Simulation summary

MGGAC gives orthorhombic Na2ZnBr4 [Cmmm, #65] (under biaxial strain of +2% in the (001) plane) (remark: doubtful) a hole mass (harmonic mean over directions) of 1.307 m_e. r²SCAN-L gives monoclinic B2SbAs [Cm, #8] (+3% uniaxial deformation along [100]) a hole mass (harmonic mean over directions) of 0.286 m_e, an energy relative to the unstrained cell of 10.12 meV/atom and a uniaxial stress, positive in tension of 6.790 GPa. AM05 gives orthorhombic BaCu2TiS4 [I222, #23] (pressure: 4.5 GPa) a hole mass (harmonic mean over directions) of 0.325 m_e. DFT (PBEsol) predicts that monoclinic V2OH2F2 [C2/c, #15] (under +3.6% shear between [010] and [001]) (remark: doubtful) has a hole mass (harmonic mean over directions) of 5.154 m_e. r²SCAN+rVV10 gives monoclinic RuO4 [C2/c, #15] (under biaxial strain of -1% in the (001) plane) (remark: doubtful) a hole mass (harmonic mean over directions) of 4.377 m_e. HSE06+D3(BJ) predicts that triclinic C18H12P4 [P-1, #2] (remark: doubtful) has a hole mass (harmonic mean over directions) of 2.188 m_e. r²SCAN+D3(BJ) predicts that trigonal HfTiS4 [P-3m1, #164] (remark: doubtful) has a hole mass (harmonic mean over directions) of 2.390 m_e. DFT (r2SCAN) gives YSc2In2N5 [R3m] (+2.25% uniaxial strain along [0001], other dimensions held) a hole mass (harmonic mean over directions) of 0.438 m_e, an energy relative to the unstrained cell of 6.761 meV/atom and a uniaxial stress, positive in tension of 8.006 GPa. SG4 predicts that triclinic C10H10O4Te2 [P-1, #2] (pressure: 0.5 GPa) has a hole mass (harmonic mean over directions) of 1.182 m_e. DFT (PBEsol) predicts that trigonal CuScSe2 [P3m1, #156] has a hole mass (harmonic mean over directions) of 0.281 m_e, a shear modulus (Hill average) of 31.12 GPa, a Young's modulus (Hill average) of 82.65 GPa, an elastic constant C11 of 130.8 GPa and an elastic constant C12 of 58.04 GPa. GLLB-SC gives CaAs4 [P21/c] a hole mass (harmonic mean over directions) of 0.782 m_e. hybrid DFT (HSE06) gives tetragonal LaTaN2O [P4mm, #99] (remark: doubtful) a hole mass (harmonic mean over directions) of 0.902 m_e.